We ran r2SCAN+rVV10 on the band of the Si-O stretch of OH bonded to Hf and Si (one mode per cell) at the reacting site after the step Hf-O-H* + AlMe3 → Hf-O-AlMe2* + CH4 (earlier: HfCl4 binds at O-H and loses Cl as HCl, then H2O replaces the grafted group's Cl with OH, releasing HCl (three times)) on hydroxylated α-cristobalite SiO2(101) (single silanols, 4.9 OH/nm²) (lateral cell size 1.6 nm²) (remark: not checked against measurements; the product may have lower forms) and found that its IR intensity per cell with the field normal to the surface is 36 km/mol.